Calculated properties

Within PBEsol on HSE06 geometries, the Cr_Si defect in beta-N4Si3 (charge -1, spin 3/2, about Cs symmetry, nucleus: Cr with 4 N at 1.89 to 1.91 Å, part of the defect and with the most spin) is found to have a net spin on the atom (in its Voronoi cell) of 2.564 electrons.
Within DD-RSH-CAM, Ge on Ga's site in zinc-blende GaAs in F-43m is found to have a distance from the Ge atom to its nearest neighbour, As (charge +1) of 2.45 Å and a displacement of the Ge atom from the lattice site (charge +1) of 0.01 Å.
Within harmonic transition-state theory on r2SCAN+rVV10//rev-vdW-DF2, the Co(CH2CHCH2)* ⟶ Co* + CH2CHCH2* dissociation on the mixed Al/Co-terminated (110) facet of CoAl (remark: the same calculation in rev-vdW-DF2 missed its lab check on barriers; the energy of spin polarization is rev-vdW-DF2's; the program warned about an electronic state; the saddle has no imaginary mode on a rigid slab; may be too high, as its change with spin is borrowed; the slab's lower magnetic state isn't used) is found to have a log10 of the forward rate constant in s⁻¹ (200 °C) of 4.1, a log10 of the forward rate constant in s⁻¹ (300 °C) of 5.5, a log10 of the forward rate constant in s⁻¹ (400 °C) of 6.4 and a log10 of the backward rate constant in s⁻¹ (300 °C, per site at unit coverages) of 7.1.
CHNH2(a) → CHNH(a) + H(a) on the Cu(111) facet was studied in r2SCAN+rVV10//rev-vdW-DF2 (remark: the same calculation in rev-vdW-DF2 missed its lab check), where its activation barrier from the adsorbed reactant equals 1.12 eV.
Within r2SCAN meta-GGA, Ti-doped Σ11 (113)[1-10] symmetric tilt grain boundary in fcc Ir (1 solute atom per 0.86 nm²) (remark: this method missed its lab check) is found to have a segregation energy from a substitutional site in bulk Ir (negative if bound) (most stable site) of 0.00 eV.
Within HSE06 ΔSCF on r2SCAN+rVV10 geometries, a surface Ga atom (bonded to 3 O, and to C of the adsorbate; 1.2 Å below the adsorbate-free surface's top heavy atom) beside intact adsorbed CF2 on bare a-InGaZnO4 (adsorbed at an areal density of 0.86/nm²) (remark: its lab check passed, but had no case like this; one small patch, and a learned potential made the glass; at best metastable, as a reacted form is lower; a bond of the surface opens) is found to have a core-level Ga 2p3/2 binding-energy shift (relative to the substrate's own line) of 0.31 eV.
the protonolysis reaction HfI4(g) + N2H4(g) → Hf(NH2NH)I3(g) + HI(g) was studied in ωB97X-D3(BJ), where its Hf-I distance (reacting bond in the first reactant) equals 2.64 Å, its Hf-I Mayer bond order (reacting bond in the first reactant) equals 1.26, its Hirshfeld charge on the Hf in the first reactant equals 0.39 e, its H-N distance (reacting bond in the second reactant) equals 1.02 Å and its H-N Mayer bond order (reacting bond in the second reactant) equals 0.99.
Within DFT-LDA, a rutile-based superlattice of TiO2 and HfO2 layered parallel to the (101) plane (1 and 1 cation planes in turn, stress-free, space group Pc, the ideal rutile cell's axes, single domain at 0 K and fixed strain) (remark: the same calculation in r2SCAN+rVV10 missed its lab check; the cell is polar, so this may be a frozen ferroelectric's response; undoped rutile TiO2 comes out much too soft) is found to have a permittivity between fields of ±1 MV/cm (normal to the layers) of 50.1, a polarization induced by 1 MV/cm (normal to the layers) of 4.35 μC/cm² and an energy density stored at 1 MV/cm (normal to the layers) of 2.17 J/cm³.
The H_i defect in α-quartz O2Si in P3221 (charge +1, C1 symmetry, atom: the defect's H, with 1 O as neighbours) was studied in r2SCAN meta-GGA (remark: may depend on the cell's size and k-points), where its distance H···O (to the nearest acceptor that the O-H faces) equals 1.93 Å, its distance O···O (to the nearest acceptor that the O-H faces) equals 2.93 Å and its angle O-H···O (to the nearest acceptor that the O-H faces) equals 179 degrees.
A nearest-neighbor In_Si–Fe_i pair in Si-I (charge +1, spin 2, about Cs symmetry, nucleus: Fe with 9 Si at 2.41 to 2.85 Å and 1 In at 2.77 Å, part of the defect and with the most spin) was studied in HSE06 hybrid DFT (remark: transition-metal guests' couplings missed their lab check; the orbital term is left out, and may be large), where its isotropic ⁵⁷Fe hyperfine coupling a equals -12.1 MHz and its axial ⁵⁷Fe hyperfine coupling b (A∥ = a + 2b) equals 3.08 MHz.
Within GGA-PBEsol, the 180° domain wall on (100) in tetragonal PbTiO3 (with a and b clamped to SrTiO3) (remark: the same calculation in r2SCAN+rVV10 missed its lab check) is found to have a wall width 2ξ of a tanh profile of 3.6 Å.
A nearest-neighbor N_O–v_O pair in sinoite (N2OSi2) (charge 0, spin 1/2, about Cs symmetry, nucleus: N with 3 Si at 1.72 to 1.75 Å, 2.62 Å from the atom with the most spin, mean of 2 alike) was studied in HSE06 hybrid DFT, where its principal ¹⁴N hyperfine value (smallest in size) equals 5.63 MHz, its principal ¹⁴N hyperfine value (middle in size) equals 5.75 MHz, its principal ¹⁴N hyperfine value (largest in size) equals 15.3 MHz and its core-polarization part of the isotropic ¹⁴N hyperfine coupling equals -2.95 MHz.
Within r2SCAN with HSE06 band edges, the Nb_C defect in 4H-CSi in P63mc (Wyckoff 2a site, 4-fold coordinated by Si, mean neighbour distance 1.89 Å) (remark: a further charge may be stable) is found to have a highest stable charge of 3 e and a lowest stable charge of -1 e.
the reaction Ni(PF3)4(g) + 3/2 AlH(CH3)2(g) → NiAl(s) + 1/2 Al(CH3)3(g) + 4 PF3(g) + 3/2 CH4(g) was studied in ωB97M(2) with measured sublimation enthalpies and rev-vdW-DF2's formation energy of the solid (remark: the same calculation in ωB97M-V missed its lab check), where its reaction enthalpy at 298 K equals 0.95 eV.
The Mo_i defect in monoclinic HfO2 (charge -1, spin 1/2, about C1 symmetry, nucleus: Mo with 5 O at 2.12 to 2.36 Å and 3 Hf at 2.53 to 2.82 Å, part of the defect and with the most spin) was studied in DD-PBE0 on HSE06 geometries (remark: transition-metal guests' couplings missed their lab check; the orbital term is left out, and may be large), where its isotropic ⁹⁵Mo hyperfine coupling a equals 72.0 MHz and its axial ⁹⁵Mo hyperfine coupling b (A∥ = a + 2b) equals 26.0 MHz.
Within harmonic transition-state theory on r2SCAN+rVV10//rev-vdW-DF2, CO(ad) → C(ad) + O(ad) on Mo(110) (CO precoverage: 7.1 nm⁻²) (surface cell area 1.12 nm²) (remark: the same calculation in rev-vdW-DF2 missed its lab check on clean surfaces' barriers; the layer rearranges into a higher form than its reference, and a lower one may exist; the barrier may be too high, as the path starts above the reactants' lowest state) is found to have a log10 of the backward rate constant in s⁻¹ (300 °C, per site at unit coverages) of -15.0.
Within HSE06-D3(BJ)//r2SCAN+rVV10, the reaction GaCl(g) → GaCl* (adsorption of a growth species) on 2×2-reconstructed InP(001) covered with adsorbed hydrogen (one H on each dimer, 1.39 nm² cell) (remark: its k-points omit Γ, so the gap may be too wide) is found to have a computed gap of the thin slab with its surface states (before adsorption) of 1.90 eV, a highest occupied level of the slab (before adsorption, relative to vacuum) of -5.30 eV, a lowest unoccupied level of the slab (before adsorption, relative to vacuum) of -3.40 eV, a computed gap of the thin slab with its surface states (with the molecule adsorbed) of 1.98 eV, a highest occupied level of the slab (with the molecule adsorbed, relative to vacuum) of -5.34 eV and a lowest unoccupied level of the slab (with the molecule adsorbed, relative to vacuum) of -3.36 eV.
Within r2SCAN meta-GGA, the N_O defect in bixbyite In2O3 in Ia-3 (charge -1, atom: In with 1 N at 2.14 Å and 5 O at 2.16 to 2.30 Å, 2.1 Å from the defect) is found to have a Bader charge of In (ground state) of 1.85 e and a change in the Bader charge of In (from the perfect crystal) of -0.08 e.
Within rev-vdW-DF2, NHNH adsorbed on Ru(10-11) is found to have a shortest bond from adsorbate N to surface Ru of 2.08 Å, a N-H bond length within the adsorbate of 1.03 Å and a N-N bond length within the adsorbate of 1.43 Å.
Within PBE0-D3(BJ), the gas-phase reaction Pt(iPr-amd)2 → Pt(iPr-amd) + iPr-amd (iPr-amd: N,N'-diisopropylacetamidinato) (remark: not checked against measurements) is found to have a bond dissociation enthalpy at 298 K of 441.3 kJ/mol and a reaction entropy at 298 K and 1 bar of 248 J/(mol K).
Zn_Hf defect near the interface between amorphous HfO2 and the amorphous InGaZn4O7 beneath it (interface 1, depth 1.0 Å into a-HfO2, 5 oxygen neighbors) was studied in HSE06 hybrid DFT (remark: one site in one model; this method missed its lab check), where its isotropic O-17 hyperfine coupling of the atom with the most spin (charge state +1) equals -39.9 MHz.
Within CCSD(T)//ωB97X-D3(BJ), the gas-phase insertion pathway from SiHCl3 + SiH2 to SiH3SiCl3 (remark: the same calculation in ωB97M-V missed its lab check on activation energies; part of the path wasn't followed, so the barrier may be higher) is found to have a transition-state enthalpy at 298 K (relative to the separated reactants, singlet path, step 2 of 2) of -13.8 kJ/mol.
monoclinic (P21/c) Hf0.5Zr0.5O2 with Ga on 12.5% of the cation sites and compensating vacancies on 3.12% of the O sites (stress-free, one quasi-random Hf14Zr14Ga4O62 cell) was studied in DFT-LDA (remark: not checked against measurements), where its shortest edge of the pseudocubic cell equals 5.053 Å, its middle edge of the pseudocubic cell equals 5.111 Å and its longest edge of the pseudocubic cell equals 5.235 Å.
Trimethylaluminium adsorbed on a full inhibitor layer of acetic acid (bound by AcOH → C2H3O2* + ½ H2; 7.4 per nm²) on W(110) (clean surface) (A = 1.48 nm², P = 10 Pa) was studied in transition-state theory on r2SCAN+rVV10 (remark: not checked against measurements; with estimated vibrations), where its log10 of the equilibrium fractional coverage by the intact molecule, ignoring reactions (250 °C) equals -2.3.